Relaxed structures from a DFT study of an O vacancy near the interface of Al2O3 on cation-terminated In0.5Ga0.5As(001)

They can include metastable forms and reference structures, such as a clean host or a free molecule. Learned potentials proposed many of the starting structures, and made any amorphous part.

A reaction's end (Al58As48Ga28H4In28O97), relaxed in r2SCAN:
263
Lattice="11.849 0 0 0 11.7451 0 0.4268 0.5867 31.418" pbc="T T T"
In 0.411 0.054 0.022
In 6.506 5.457 0.099
Ga 9.078 3.047 0.165
O 7.464 10.342 0.206
Ga 2.606 3.267 0.285
In 6.009 0.067 0.389
In 11.568 6.331 0.442
Ga 8.872 9.121 0.639
H 10.394 7.757 0.714
Ga 2.95 9.187 0.828
As 7.608 1.709 1.649
As 4.372 4.625 1.572
As 7.553 7.324 1.718
As 10.453 10.631 1.719
As 1.647 1.573 1.819
As 10.257 4.526 1.759
As 1.693 7.404 1.809
As 4.418 10.614 2.042
In 5.924 3.155 3.116
Ga 9.008 0.234 3.155
In 0.056 3.076 3.2
Ga 3.167 6.041 3.227
In 6.031 8.895 3.206
In 0.055 9.014 3.175
Ga 8.898 5.968 3.253
Ga 2.966 0.272 3.415
As 1.71 4.571 4.629
As 10.316 7.499 4.636
As 7.642 10.449 4.601
As 4.437 1.711 4.74
As 10.283 1.686 4.714
As 7.521 4.541 4.707
As 4.397 7.547 4.737
As 1.624 10.441 4.748
In 6.041 0.155 6.116
In 0.105 6.058 6.098
Ga 8.978 8.996 6.104
In 11.885 0.205 6.173
Ga 8.924 3.126 6.173
Ga 3.042 3.161 6.168
In 6 6.069 6.183
Ga 3.017 9.013 6.189
As 7.587 1.643 7.641
As 1.668 1.683 7.618
As 4.392 4.614 7.648
As 10.33 4.609 7.593
As 1.659 7.532 7.629
As 7.609 7.564 7.614
As 4.41 10.484 7.618
As 10.302 10.459 7.623
Ga 3.043 0.219 9.072
Ga 8.962 0.188 9.097
In 6.002 3.143 9.098
In 11.915 3.147 9.09
Ga 3.034 6.082 9.089
Ga 8.986 6.092 9.058
In 5.997 9.017 9.095
In 11.905 9.006 9.089
As 7.618 4.643 10.539
As 1.655 10.502 10.533
As 4.396 1.685 10.561
As 10.332 1.663 10.568
As 1.651 4.649 10.555
As 4.411 7.523 10.565
As 10.334 7.525 10.575
As 7.598 10.479 10.571
In 6.045 0.26 12.023
Ga 3.027 3.187 11.982
Ga 8.987 3.186 11.998
Ga 3.004 9.002 11.957
Ga 8.957 8.991 12.016
In 6.046 6.098 12.06
In 11.939 6.096 12.086
In 11.936 11.955 12.06
As 4.39 10.468 13.354
As 1.653 1.784 13.473
As 7.627 1.777 13.485
As 4.41 4.616 13.477
As 10.354 4.599 13.546
As 1.667 7.612 13.545
As 10.309 10.444 13.485
As 7.65 7.547 13.57
Ga 3.076 11.992 14.736
Ga 3.061 6.095 14.922
In 5.993 9.11 14.885
Ga 8.998 12.007 14.875
In 5.971 3.166 15.002
In 11.938 3.186 15.1
Ga 9.02 6.037 15.056
In 11.809 8.966 15.056
As 1.608 10.685 16.194
As 4.495 1.45 16.331
As 7.464 10.746 16.295
As 4.506 7.54 16.375
As 10.374 1.552 16.49
As 7.644 4.524 16.522
As 1.774 4.693 16.481
As 10.381 7.418 16.677
Ga 2.916 9.049 17.39
Ga 8.771 9.108 17.491
Ga 3.086 2.909 17.628
In 6.436 6.442 17.787
In 0.453 0.485 18.008
Ga 8.894 2.817 17.983
O 1.549 7.997 18.143
In 6.105 0.398 18.266
In 0.504 6.188 18.289
O 7.398 8.159 18.397
O 1.64 2.127 18.595
O 7.863 1.507 18.92
O 4.36 3.339 18.94
H 9.677 3.693 18.999
O 2.836 10.039 19.065
O 8.77 10.174 19.112
O 3.417 6.035 19.497
O 4.37 0.719 19.602
Al 1.38 8.995 19.568
O 5.752 10.256 19.666
O 0.765 4.642 19.768
Al 4.619 4.847 19.778
O 6.116 5.833 19.793
Al 7.248 9.307 19.753
O 11.527 9.35 19.805
O 11.698 11.776 19.946
Al 1.186 2.973 20.076
Al 10.222 10.656 20.108
Al 4.067 10.803 20.124
O 11.834 6.981 20.471
Al 4.409 2.265 20.574
Al 8.056 1.502 20.736
O 11.504 2.526 20.84
O 6.317 2.23 20.904
O 2.321 8.34 20.922
Al 3.15 6.832 20.976
O 9.613 0.514 21.094
O 2.637 2.955 21.093
Al 0.512 5.537 21.25
O 7.242 8.228 21.202
Al 11.052 8.362 21.323
O 4.799 4.048 21.372
Al 6.249 6.728 21.351
O 9.639 9.555 21.4
O 8.616 3.124 21.503
Al 11.471 0.856 21.604
O 3.235 10.654 21.778
Al 6.758 3.72 21.905
O 7.392 11.962 21.921
Al 10.344 3.314 21.968
O 2.18 5.69 21.99
O 4.603 6.959 21.974
O 4.343 1.232 22.178
O 11.02 4.94 22.249
O 1.278 0.952 22.392
Al 3.112 4.098 22.443
O 6.992 5.469 22.366
Al 2.214 9.277 22.434
O 9.953 7.421 22.492
Al 8.548 8.577 22.487
O 0.4 9.094 22.477
Al 6.03 1.135 22.594
Al 9.022 11.535 22.799
Al 2.905 12.137 22.818
O 10.901 11.473 23.001
O 11.052 2.37 23.294
O 6.573 2.739 23.363
Al 10.36 6.062 23.514
O 1.644 3.781 23.623
O 2.925 8.128 23.61
O 4.208 4.788 23.686
O 8.583 9.998 23.653
Al 1.064 2.087 23.811
Al 3.845 6.589 23.768
Al 11.868 10.262 23.765
O 7.67 7.713 23.861
O 8.884 1.193 23.965
Al 7.377 5.997 24.044
O 1.853 10.375 24.032
O 2.82 1.346 24.348
O 9.027 5.202 24.269
O 6.208 0.496 24.352
O 11.806 6.406 24.486
Al 7.377 1.811 24.604
Al 1.229 5.145 24.745
O 5.311 6.816 24.736
Al 10.354 1.712 24.932
Al 2.446 9.018 25.068
Al 8.248 8.977 25.08
Al 5.083 4.756 25.243
O 11.076 9.59 25.17
O 12.129 1.45 25.267
O 6.86 4.836 25.278
O 2.692 5.969 25.26
O 6.386 9.579 25.453
O 9.528 7.584 25.648
O 10.279 3.387 25.809
Al 8.585 4.156 25.753
Al 11.465 7.851 25.802
Al 6.04 11.28 25.809
Al 3.677 1.566 25.879
Al 5.43 8.164 25.877
O 4.63 3.131 25.972
O 7.859 2.524 26.096
O 1.325 8.352 26.208
O 3.794 8.818 26.164
O 9.777 0.504 26.288
O 1.081 4.362 26.335
O 4.559 11.899 26.515
Al 10.406 10.535 26.642
O 8.647 9.758 26.671
Al 0.751 1.061 26.907
O 4.585 5.471 26.941
Al 2.66 5.188 27.025
O 2.398 1.592 27.137
Al 11.476 3.683 27.112
Al 9.504 6.63 27.134
O 11.254 6.58 27.127
O 6.65 7.513 27.084
O 12.126 11.19 27.151
O 6.902 12.036 27.187
O 8.806 5.038 27.329
Al 8.452 1.181 27.394
Al 2.71 8.207 27.604
Al 4.88 3.764 27.728
Al 7.812 8.704 27.848
O 11.525 2.089 27.887
O 10.936 9.285 27.892
O 2.035 6.55 28.043
O 3.135 3.908 28.219
Al 5.672 6.366 28.163
Al 5.423 0.559 28.342
O 6.345 4.628 28.435
O 4.381 7.801 28.363
O 4.929 2.226 28.495
Al 12.228 6.204 28.53
O 9 7.578 28.505
O 8.842 2.572 28.562
O 2.091 9.599 28.619
O 11.815 4.501 28.706
Al 12.188 10.324 28.734
Al 3.082 2.057 28.772
Al 8.058 4.148 28.752
O 9.123 11.905 28.849
O 6.818 9.563 29.009
O 3.756 11.989 29.113
Al 10.447 1.387 29.211
Al 10.406 8.476 29.378
Al 5.43 8.568 29.583
Al 3.11 10.53 29.72
O 11.696 11.848 29.677
O 6.167 6.973 29.833
O 11.44 7.05 29.823
Al 7.962 10.875 29.824
O 6.496 12.043 29.768
O 1.728 2.171 29.931
Al 0.587 3.515 30.063
H 11.803 9.397 30.095
O 9.257 9.508 30.199
O 8.324 4.65 30.468
O 10.848 2.661 30.574
O 4.327 9.489 30.556
H 4.07 3.266 30.691
O 1.437 4.664 31.107
O 2.213 10.81 31.204

A reaction's end (Al58As48Ga28H4In28O97), relaxed in r2SCAN:
263
Lattice="11.849 0 0 0 11.7451 0 0.4268 0.5867 31.418" pbc="T T T"
In 6.559 5.672 0.021
In 0.502 0.111 0.137
Ga 9.074 3.098 0.085
O 7.931 10.568 0.093
Ga 2.743 3.308 0.302
In 0.074 5.955 0.262
Ga 9.152 9.089 0.364
In 6.18 11.721 0.486
Ga 3.004 9.156 0.874
As 4.442 4.745 1.525
As 7.682 1.752 1.652
As 10.263 4.588 1.714
As 7.679 7.457 1.677
As 1.736 1.68 1.847
As 1.651 7.408 1.823
As 10.539 10.639 1.754
As 4.506 10.57 2.071
Ga 9.087 0.257 3.149
In 5.981 3.234 3.068
In 0.065 3.14 3.203
Ga 3.177 6.061 3.224
Ga 8.932 6.064 3.232
In 0.094 9.063 3.24
In 6.121 8.865 3.262
Ga 3.069 0.32 3.402
As 1.739 4.602 4.641
As 7.703 10.487 4.61
As 10.331 1.72 4.719
As 4.521 1.773 4.721
As 7.585 4.593 4.68
As 10.36 7.533 4.669
As 4.422 7.557 4.744
As 1.72 10.485 4.742
In 6.101 0.198 6.114
In 0.15 6.091 6.125
Ga 9.02 9.037 6.126
In 0.098 0.235 6.162
Ga 3.088 3.185 6.162
Ga 8.971 3.17 6.169
In 6.043 6.086 6.179
Ga 3.08 9.049 6.204
As 1.716 1.711 7.617
As 7.636 1.687 7.641
As 4.433 4.638 7.648
As 10.367 4.641 7.605
As 1.705 7.575 7.639
As 7.641 7.595 7.615
As 4.467 10.527 7.621
As 10.356 10.5 7.625
Ga 3.084 0.247 9.077
Ga 9.006 0.225 9.098
In 6.038 3.168 9.105
In 11.954 3.171 9.093
Ga 3.073 6.111 9.091
Ga 9.016 6.124 9.065
In 6.036 9.047 9.104
In 11.942 9.038 9.102
As 7.646 4.674 10.543
As 1.69 10.534 10.538
As 4.429 1.713 10.568
As 10.368 1.694 10.574
As 1.686 4.678 10.554
As 4.444 7.553 10.567
As 10.363 7.556 10.579
As 7.638 10.512 10.572
In 6.072 0.281 12.028
Ga 3.052 3.211 11.988
Ga 9.012 3.213 12.002
Ga 3.029 9.026 11.962
Ga 8.983 9.018 12.023
In 11.963 0.233 12.068
In 6.07 6.123 12.067
In 11.964 6.118 12.088
As 4.412 10.491 13.357
As 1.674 1.809 13.479
As 7.647 1.804 13.486
As 4.43 4.642 13.482
As 10.374 4.625 13.548
As 1.685 7.637 13.546
As 10.332 10.469 13.491
As 7.669 7.574 13.574
Ga 3.092 12.01 14.741
Ga 9.008 0.282 14.878
Ga 3.071 6.115 14.926
In 6.003 9.127 14.894
In 5.986 3.186 15.007
In 11.947 3.204 15.104
Ga 9.034 6.059 15.061
In 11.824 8.985 15.064
As 1.623 10.703 16.202
As 4.503 1.473 16.334
As 7.468 10.77 16.295
As 4.509 7.558 16.38
As 10.378 1.571 16.491
As 7.658 4.541 16.526
As 1.778 4.714 16.482
As 10.39 7.437 16.68
Ga 2.916 9.059 17.405
Ga 8.768 9.123 17.485
Ga 3.075 2.92 17.625
In 6.433 6.447 17.791
In 0.443 0.49 18.012
Ga 8.892 2.821 17.994
O 1.537 8.016 18.148
In 6.091 0.407 18.276
In 0.508 6.199 18.299
O 7.389 8.175 18.381
O 1.627 2.137 18.587
O 7.857 1.509 18.92
O 4.338 3.352 18.942
H 9.668 3.699 19.011
O 2.832 10.037 19.083
O 8.76 10.185 19.105
O 3.368 6.043 19.51
O 4.343 0.723 19.601
Al 1.37 9.007 19.579
Al 7.236 9.316 19.744
O 5.742 10.273 19.664
O 0.736 4.641 19.763
Al 4.581 4.861 19.783
O 6.073 5.853 19.788
O 11.521 9.359 19.825
O 11.679 11.784 19.946
Al 1.165 2.973 20.071
Al 10.207 10.661 20.112
Al 4.055 10.809 20.142
O 11.807 6.98 20.465
Al 4.391 2.27 20.573
Al 8.033 1.501 20.739
O 11.484 2.523 20.831
O 6.293 2.233 20.889
O 2.277 8.346 20.949
Al 3.11 6.839 20.994
O 9.596 0.51 21.103
O 2.612 2.953 21.093
Al 0.477 5.535 21.246
O 7.214 8.232 21.182
Al 11.028 8.361 21.328
O 4.766 4.051 21.374
Al 6.212 6.739 21.354
O 9.612 9.554 21.391
O 8.59 3.121 21.497
Al 11.449 0.858 21.616
O 3.208 10.646 21.798
Al 6.727 3.715 21.9
O 7.366 11.955 21.913
Al 10.317 3.309 21.952
O 2.139 5.687 21.994
O 4.565 6.96 21.982
O 4.326 1.225 22.172
O 10.984 4.935 22.24
O 1.266 0.949 22.389
Al 3.085 4.104 22.439
O 6.946 5.464 22.351
O 9.92 7.413 22.471
Al 8.516 8.573 22.476
O 0.352 9.073 22.523
Al 2.169 9.277 22.467
Al 6.006 1.113 22.607
Al 9.001 11.522 22.797
Al 2.893 12.136 22.817
O 10.884 11.464 23.016
O 11.031 2.36 23.272
O 6.541 2.723 23.351
Al 10.3 6.054 23.496
O 1.623 3.774 23.622
O 2.888 8.126 23.636
O 8.572 9.986 23.645
O 4.165 4.787 23.7
Al 1.054 2.085 23.795
Al 3.813 6.59 23.799
O 7.617 7.709 23.815
Al 11.818 10.247 23.816
O 8.864 1.188 23.947
Al 7.297 6.008 24.035
O 1.8 10.357 24.071
O 8.967 5.192 24.236
O 6.2 0.482 24.372
O 2.815 1.314 24.358
O 11.758 6.382 24.473
Al 7.357 1.803 24.588
Al 1.196 5.13 24.745
O 5.281 6.84 24.735
Al 10.33 1.712 24.91
Al 2.408 9.005 25.101
Al 8.191 8.965 25.069
O 12.109 1.467 25.242
Al 5.042 4.701 25.249
O 11.034 9.585 25.246
O 6.807 4.825 25.253
O 2.634 5.977 25.272
O 6.371 9.57 25.381
O 9.477 7.583 25.548
Al 8.545 4.173 25.721
Al 11.409 7.8 25.721
O 10.252 3.388 25.811
Al 3.712 1.5 25.882
Al 5.398 8.193 25.886
Al 6.104 11.254 25.857
O 7.847 2.549 26.049
O 4.631 3.07 25.965
O 1.253 8.347 26.23
O 3.734 8.785 26.221
O 9.769 0.535 26.282
O 1.034 4.346 26.336
O 4.602 11.849 26.533
O 8.607 9.73 26.661
Al 10.296 10.54 26.706
Al 0.76 1.069 26.847
O 4.526 5.397 26.913
O 2.412 1.518 27.128
Al 11.424 3.707 27.119
Al 2.605 5.157 27.052
Al 9.357 6.698 27.067
O 11.123 6.657 27.116
O 6.57 7.496 27.07
O 12.095 11.198 27.093
O 6.982 12.074 27.214
O 8.724 5.083 27.261
Al 8.481 1.331 27.372
Al 2.61 8.128 27.61
Al 4.855 3.703 27.735
O 11.594 2.108 27.898
O 1.883 6.503 28.035
Al 7.581 8.89 27.965
Al 5.598 6.36 28.133
O 3.101 3.849 28.223
O 10.831 9.456 28.253
Al 5.432 12.137 28.347
O 4.161 7.565 28.417
O 5.979 9.742 28.351
O 4.929 2.131 28.461
O 8.729 2.707 28.529
O 6.257 4.657 28.485
Al 12.06 6.299 28.524
O 8.833 7.504 28.479
Al 0.393 10.408 28.638
Al 7.995 4.26 28.73
O 11.743 4.558 28.718
O 2.005 9.562 28.706
Al 3.101 1.982 28.763
O 9.297 12.102 28.824
O 3.731 11.944 29.132
Al 10.668 1.369 29.259
Al 5.202 8.59 29.406
O 8.349 9.588 29.406
Al 9.906 8.534 29.488
O 6.196 7.15 29.743
O 11.84 11.776 29.738
Al 3.078 10.52 29.78
Al 8.091 11.242 29.765
O 6.52 12.057 29.832
O 1.754 2.172 29.948
O 11.414 7.201 29.883
Al 0.646 3.538 29.994
O 8.333 4.764 30.445
O 10.92 2.678 30.56
H 4.122 3.298 30.646
O 4.226 9.406 30.582
H 11.928 9.289 30.924
O 1.515 4.707 31.041
H 0.802 9.478 30.996
O 2.293 10.875 31.31

A reaction's end (Al58As48Ga28H4In28O97), relaxed in r2SCAN:
263
Lattice="11.849 0 0 0 11.7451 0 0.4268 0.5867 31.418" pbc="T T T"
O 7.51 10.303 0.029
In 0.349 0.048 0.055
Ga 9.069 3.077 0.148
In 6.474 5.475 0.085
Ga 2.649 3.166 0.296
In 0.117 5.906 0.275
In 6.053 0.022 0.386
Ga 8.798 8.979 0.375
Ga 2.918 9.187 0.814
As 4.335 4.618 1.545
As 7.616 1.7 1.631
As 10.346 10.524 1.611
As 10.234 4.61 1.717
As 7.464 7.35 1.708
As 1.579 1.577 1.826
As 1.624 7.416 1.796
As 4.404 10.612 2.02
Ga 8.987 0.17 3.102
In 5.909 3.148 3.086
In 11.833 3.104 3.198
Ga 3.113 6.027 3.206
Ga 8.865 6.046 3.226
In 5.976 8.891 3.234
In 11.81 9.025 3.151
Ga 2.948 0.276 3.392
As 1.67 4.564 4.621
As 7.61 10.442 4.598
As 10.245 1.647 4.671
As 4.417 1.714 4.719
As 7.516 4.549 4.656
As 4.345 7.523 4.728
As 10.289 7.505 4.655
As 1.594 10.426 4.697
In 6.014 0.155 6.109
In 11.869 0.197 6.144
Ga 8.897 3.11 6.135
In 11.927 6.05 6.105
Ga 8.944 9.001 6.114
Ga 3.018 3.155 6.155
In 5.981 6.053 6.158
Ga 2.974 9.004 6.172
As 7.563 1.647 7.624
As 1.645 1.673 7.599
As 4.372 4.608 7.632
As 10.299 4.588 7.574
As 1.628 7.532 7.626
As 7.576 7.554 7.603
As 4.377 10.475 7.597
As 10.284 10.464 7.612
Ga 8.959 6.08 9.047
Ga 3.02 0.211 9.062
Ga 8.942 0.192 9.087
In 5.98 3.14 9.093
In 11.893 3.138 9.08
Ga 3.014 6.08 9.08
In 5.967 9.013 9.086
In 11.878 9.008 9.092
As 1.631 4.643 10.541
As 7.596 4.637 10.535
As 1.635 10.499 10.529
As 4.376 1.677 10.55
As 10.313 1.658 10.562
As 4.389 7.518 10.559
As 10.309 7.515 10.564
As 7.577 10.476 10.555
In 6.028 0.256 12.019
Ga 3.007 3.182 11.976
Ga 8.97 3.182 11.999
Ga 2.985 8.999 11.958
Ga 8.934 8.986 12.01
In 6.027 6.096 12.06
In 11.921 6.092 12.082
In 11.916 11.95 12.062
As 4.376 10.464 13.351
As 1.636 1.78 13.468
As 7.612 1.77 13.483
As 4.391 4.612 13.472
As 10.339 4.596 13.544
As 1.647 7.609 13.542
As 10.29 10.435 13.481
As 7.629 7.546 13.568
Ga 3.061 11.988 14.737
Ga 3.046 6.095 14.924
In 5.976 9.11 14.894
Ga 8.983 12 14.881
In 5.955 3.163 15.001
In 11.927 3.184 15.103
Ga 9.001 6.033 15.059
In 11.792 8.963 15.064
As 1.596 10.681 16.198
As 4.488 1.44 16.325
As 7.455 10.736 16.306
As 4.487 7.542 16.382
As 10.367 1.544 16.489
As 7.624 4.524 16.522
As 1.765 4.691 16.48
As 10.363 7.411 16.683
Ga 2.89 9.044 17.412
Ga 8.757 9.101 17.519
Ga 3.09 2.907 17.622
In 6.422 6.447 17.796
In 0.452 0.481 18.019
Ga 8.88 2.806 17.98
O 1.519 7.989 18.149
In 6.091 0.382 18.277
In 0.487 6.176 18.298
O 7.384 8.157 18.424
O 1.64 2.13 18.581
O 7.854 1.492 18.912
O 4.371 3.337 18.927
H 9.665 3.689 18.987
O 2.805 10.021 19.08
O 8.76 10.163 19.136
O 3.447 6.048 19.489
O 4.352 0.704 19.594
Al 1.342 8.956 19.596
O 5.738 10.247 19.676
O 0.776 4.651 19.769
Al 4.632 4.843 19.773
O 6.134 5.825 19.799
Al 7.24 9.305 19.789
O 11.488 9.335 19.823
O 11.709 11.751 19.949
Al 1.2 2.979 20.067
Al 10.211 10.656 20.13
Al 4.048 10.787 20.13
O 11.865 7.004 20.49
Al 4.409 2.251 20.569
Al 8.05 1.485 20.732
O 11.518 2.503 20.804
O 6.31 2.208 20.897
O 2.318 8.329 20.938
Al 3.161 6.826 20.978
O 9.618 0.519 21.084
O 2.659 2.952 21.071
O 7.247 8.237 21.242
Al 0.514 5.542 21.264
O 4.819 4.042 21.363
Al 6.262 6.729 21.357
Al 11.035 8.365 21.358
O 8.603 3.109 21.477
O 9.623 9.596 21.458
Al 11.491 0.85 21.596
O 3.235 10.637 21.786
Al 10.338 3.292 21.912
Al 6.757 3.719 21.893
O 7.394 11.94 21.918
O 2.201 5.666 21.969
O 4.616 6.968 21.975
O 10.944 4.926 22.129
O 4.344 1.217 22.177
O 1.298 0.943 22.385
Al 3.143 4.097 22.433
O 7.003 5.474 22.373
Al 2.204 9.267 22.448
O 9.937 7.422 22.494
O 0.388 9.112 22.5
Al 6.033 1.123 22.588
Al 8.548 8.594 22.557
Al 9.036 11.518 22.796
Al 2.916 12.114 22.828
O 10.914 11.493 22.998
O 11.077 2.388 23.263
O 6.569 2.735 23.346
Al 10.396 6.03 23.469
O 1.715 3.739 23.61
O 2.935 8.126 23.617
O 4.246 4.81 23.668
O 8.603 10.018 23.726
Al 1.089 2.076 23.798
Al 3.879 6.607 23.777
Al 11.869 10.287 23.791
O 8.893 1.221 23.923
O 7.686 7.739 23.928
O 1.86 10.373 24.045
Al 7.38 6.025 24.051
O 9.037 5.257 24.288
O 11.883 6.24 24.3
O 6.217 0.504 24.358
O 2.833 1.314 24.36
Al 7.386 1.82 24.58
Al 1.273 5.116 24.712
O 5.333 6.844 24.767
Al 10.363 1.745 24.883
Al 2.469 9.015 25.072
Al 5.087 4.779 25.243
Al 8.249 9.012 25.183
O 11.065 9.762 25.249
O 12.132 1.451 25.256
O 6.862 4.842 25.262
O 2.733 5.955 25.257
O 6.414 9.611 25.479
Al 8.585 4.175 25.718
O 9.557 7.713 25.728
O 10.281 3.4 25.78
Al 6.062 11.301 25.828
Al 3.683 1.579 25.882
Al 5.488 8.186 25.932
O 4.612 3.158 25.976
O 7.845 2.559 26.068
Al 11.392 8.207 26.194
O 1.341 8.431 26.249
O 3.819 8.826 26.174
O 9.749 0.604 26.255
O 1.116 4.351 26.324
O 4.576 11.922 26.535
Al 10.317 10.675 26.686
O 8.665 9.811 26.795
Al 0.739 1.094 26.905
Al 2.688 5.2 26.999
O 4.615 5.49 26.953
O 2.395 1.588 27.139
Al 11.48 3.724 27.068
Al 9.505 6.614 27.095
O 11.269 6.577 27.074
O 6.72 7.561 27.156
O 12.018 11.259 27.233
O 6.915 12.096 27.194
O 8.798 5.036 27.289
Al 8.442 1.293 27.357
Al 2.721 8.232 27.606
Al 4.883 3.8 27.736
O 11.034 9.153 27.827
O 11.546 2.148 27.895
O 2.063 6.563 28.005
Al 7.97 8.764 28.133
O 3.133 3.934 28.23
Al 5.709 6.41 28.166
Al 5.409 0.587 28.318
O 4.361 7.795 28.375
O 4.916 2.252 28.478
O 6.344 4.666 28.475
Al 0.41 6.218 28.45
O 8.852 2.648 28.556
O 9.085 7.412 28.575
O 2.057 9.624 28.642
Al 8.063 4.211 28.746
O 11.812 4.535 28.682
Al 3.086 2.076 28.764
Al 12.161 10.338 28.752
O 9.139 12.002 28.769
O 6.636 9.69 28.912
O 3.756 12.012 29.125
Al 10.441 1.444 29.189
Al 10.415 8.423 29.445
Al 5.387 8.619 29.554
O 9.012 9.548 29.645
Al 7.885 10.994 29.644
Al 3.082 10.568 29.728
O 11.662 11.882 29.699
O 6.2 7.06 29.84
O 11.647 7.084 29.823
O 6.496 12.178 29.752
O 1.743 2.18 29.94
Al 0.585 3.494 29.983
H 11.661 9.484 30.101
O 8.316 4.687 30.477
O 10.852 2.701 30.564
O 4.272 9.496 30.56
H 4.104 3.178 30.694
O 1.479 4.644 31.049
O 2.176 10.829 31.213
H 10.263 8.342 31.365
